First-principles data

Q: What does HSE06 hybrid DFT give for a two-dimensional crystal of CaCl2?
A: The calculated band gap is 7.37 eV.

Task: estimate the HSE06 hybrid DFT result for orthorhombic AuBiF4 (Cmmm, orthorhombic).
Answer: calculated band gap 2.11 eV

Task: estimate the HSE06@PBE result for alpha-LiAlO2 (+2.4% uniaxial strain along [1-100], other dimensions held).
Answer: calculated band gap 7.56 eV

Task: estimate the HSEsol result for a two-dimensional crystal of BiCl3 (on the lattice of YCl3).
Answer: calculated band gap 4.38 eV

Task: estimate the DFT (PBEsol) result for AuBi2 (P6/mmm).
Answer: calculated band gap 0.00 eV

Task: estimate the GW (G0W0@PBE) result for wurtzite GaN (P63mc).
Answer: calculated band gap 2.82 eV
Measurements on it find a band gap of 3.44 eV (2H, direct).

Task: estimate the DFT (PBE) result for trigonal ordered W0.25Mo0.75SSe (P3m1, trigonal) (+2.4% biaxial strain in the (0001) plane, other dimensions held).
Answer: calculated band gap 0.33 eV

Task: estimate the DFT-LDA result for tetragonal KLiHI (P4mm, tetragonal) (+3% biaxial strain in the (100) plane).
Answer: calculated band gap 3.38 eV